DFT results

With DFT (PBE), we obtain for defect chalcopyrite ZnGa2Se4 (space group I-4) (+1% biaxial strain in the (001) plane) a lowest zone-center optical phonon frequency (negative if imaginary) of 77.21 1/cm, an ε∞ (isotropic average) of 7.660 and a mean long-wavelength refractive index of 2.768.
With PET-OMAD-S (machine-learned potential), we obtain for Ba2LaSbS6 (space group Fm-3m, cubic) a lowest zone-center optical phonon frequency (negative if imaginary) of -103.9 1/cm.
Calculations on ordered In0.75Ga0.25P (space group P-43m, cubic) (-2% uniaxial deformation along [110]) with DFT (PBE) yield a lowest zone-center optical phonon frequency (negative if imaginary) of 65.09 1/cm.
With PET-OMat-S (machine-learned potential), we obtain for NaLaPI (space group P4/mmm, tetragonal) a lowest zone-center optical phonon frequency (negative if imaginary) of -71.41 1/cm.